{"compound": "Hf9 N4 Ti1", "space_group": "P-1", "system": "middle pair", "method": "DFT-r2SCAN", "shortest distance between the two Ti atoms [Å]": 4.266}